DFT results

Formula & Space group & System & Method & Remark & Result \\
\hline
Y8P4TeSe3 & Imm2 & at 1 GPa & DFT (PBEsol) & - & average DOS within approximately ±0.4 eV of the Fermi level 0.356 states/eV per atom \\
Ti3MoRu3Co & P4mm & - & HSE06 hybrid DFT & doubtful & average volume per atom 14.1 Å³ per atom \\
niobium titanium selenide (Nb$_{2}$TiSe$_{6}$) & C2/m & - & rev-vdW-DF2 & - & average DOS within approximately ±0.2 eV of the Fermi level 0.578 states/eV per atom \\
Ni2InSn3 & P42/mcm & - & PET-OMat-S (machine-learned potential) & - & E$_{form}$ -0.19 eV atom⁻¹ \\
TaNb$_{2}$SiC$_{4}$ & P3m1 & P3m1-type order, 20% pairs of dissimilar atoms & HSE06 hybrid DFT & - & average DOS within approximately ±0.4 eV of the Fermi level 0.341 states/eV per atom \\
Mn-Ag-Al compound Mn$_{2}$AgAl$_{3}$ & P4/mmm & - & PET-OMat-S (machine-learned potential) & - & Hill-averaged shear modulus G$_{H}$ 62.71 GPa; Hill-averaged Young's modulus 160.0 GPa; elastic stiffness constant C$_{11}$ 259.3 GPa; elastic stiffness constant C$_{12}$ 62.45 GPa; elastic stiffness constant C$_{13}$ 83.47 GPa; elastic stiffness constant C$_{33}$ 134.9 GPa \\
ordered Ba$_{0.25}$Sr$_{0.5}$Ca$_{0.25}$S & Cmmm & -2% biaxial strain parallel to (001) & HSE06 hybrid DFT & - & average volume per atom 26.9 Å³ per atom \\
MgSnSe2 & P-6m2 & on the lattice of MgZnSe2 & DFT-LDA & - & average DOS within approximately ±0.2 eV of the Fermi level 0.090 states/eV per atom \\